gas-phase dissociative electron attachment e⁻ + PGMEA → CH3OCH2CHCH3 + OAc⁻, parent molecule: 1-methoxy-2-propyl acetate
functional: CCSD(T)//ωB97X-D3(BJ)
remark: not checked against measurements
0 K thermochemical threshold energy: 0.65 eV

amorphous 2:1:3 indium-gallium-zinc oxide, O atom (bonded to 2 In and 1 Zn; 3.11 Å from the defect) at an O vacancy holding one H (charge +1; as H on metal; the missing O was bonded to 1 In and 2 Zn; nearest metals Zn at 1.8 Å, In at 2.0 Å, Zn at 2.6 Å, Zn at 3.4 Å and Zn at 3.4 Å)
functional: LAK on r2SCAN geometries
remark: such values missed their lab check; a learned potential made the glass
¹⁷O QCC (C_Q): 5.33 MHz

SiH3 on Mo(321) with 7.2 preadsorbed Br atoms per nm², supercell area of 1.11 nm²
functional: rev-vdW-DF2
remark: an adsorbed state may be short-lived
shortest Si–Mo bond length between adsorbate and surface: 2.55 angstrom
shortest H–Mo bond length between adsorbate and surface: 1.84 angstrom
longest Si-H bond length in the adsorbate: 1.73 angstrom

slab model of the tetragonal ZrO2 (101) surface (P42/nmc, free-standing, 6 cation layers), indexed on a 3.6 × 3.6 × 5.2 Å cell, with 2 H2O taken up on each face, doped with 2 N for O and 1 O vacancy per 45 Å² cell, dopants in the second cation layer
functional: LDA on r2SCAN+rVV10 geometries
remark: not checked against measurements; includes a lasting rearrangement of the host; sensitive to the arrangement of H
vacuum-level step change ΔΔE_vac (doped minus undoped, dopant side minus opposite side): -0.47 eV

vapor-phase conversion of HfCl4 and GeH4 into HfHCl3 and GeH3Cl by exchange of ligands
functional: CCSD(T)//ωB97X-D3(BJ)
remark: not checked against measurements
heat of reaction ΔH at 298 K: 137.2 kJ/mol

amorphous InGaZnO4 surface bearing 6.9 OH per square nanometre, etch step *Zn + *OH + HF(g) + NH3(g) → *Zn-F + H2O(g) + NH3(g) (HF turning OH into H2O, with NH3 as the proton's relay, with its F going to Zn), 1.16 nm² supercell
functional: ωB97M-V//r2SCAN+rVV10
remark: not checked against measurements; a better way to the gas may need less; a higher saddle may lie on the way; one patch of a glass that a learned potential made; the saddle covers only a later part of the step; the surface is metastable, as it has a lower form
effective barrier including desorption, defined as the largest rise from any state to a later state: 1.89 eV

amorphous InGaO_x (In/Ga = 1/2), O atom (bonded to 1 In and 3 Ga; 2.68 Å from the defect) at interstitial H (charge -1; as a hydroxyl; nearest metals Ga at 2.4 Å, Ga at 2.4 Å, Ga at 2.5 Å, Ga at 2.7 Å and In at 2.9 Å)
functional: r²SCAN
remark: not checked against measurements; a learned potential made the glass; metals trap two of the electrons, and in HSE06 such forms are almost never as stable as charge +1; includes a lasting rearrangement of the glass; without the cell's charged background, about 0.2 eV higher per unit of positive charge; with the core hole its sign may differ
initial-state ΔBE(O 1s) vs. the O mean in the defect-free film: 0.19 eV
initial-state contribution to the O 1s binding energy shift, referenced to the same atom with no defect present: 0.25 eV

protolytic ligand substitution of ScBr3(g) with (CH3)3CNH2(g) that produces Sc((CH3)3CNH)Br2(g) and releases HBr(g)
functional: collision-limit rate theory on PW6B95-D3(BJ)//ωB97X-D3(BJ)
remark: the same calculation in ωB97M-V missed its lab check on rates; no saddle was found, and the real rate may be far lower; the pair may be trapped as a complex
upper bound on log10(k∞/cm³ molecule⁻¹ s⁻¹) at 100 °C: -22.3
upper bound on log10(k∞/cm³ molecule⁻¹ s⁻¹) at 200 °C: -19.9
upper bound on log10(k∞/cm³ molecule⁻¹ s⁻¹) at 300 °C: -18.2
upper bound on log10(k∞/cm³ molecule⁻¹ s⁻¹) at 400 °C: -17.1